Simulation summary

| formula | system | theory | remark | binding energy Eb of the copper 2p3/2 level with respect to the Fermi energy after calibration to one experimental line [eV] | Cu 2p3/2 chemical shift referenced to the substrate's own Cu 2p3/2 line [eV] | Cu 2p3/2 initial-state shift vs. the substrate line [eV] | relaxation contribution to the Cu 2p3/2 chemical shift with respect to the substrate peak [eV] |
|---|---|---|---|---|---|---|---|
| pristine Cu(111) | surface Cu atom (bonded to H and 9 Cu, and to Si of the adsorbate; 0.1 Å above the adsorbate-free surface's top heavy atom; one of 2 alike) beside intact adsorbed SiH2Cl2, θ = 1.14 nm⁻² | r2SCAN ΔSCF on r2SCAN+rVV10 geometries | its lab check passed, but had no case like this | 933.42 | 0.62 | 0.86 | -0.24 |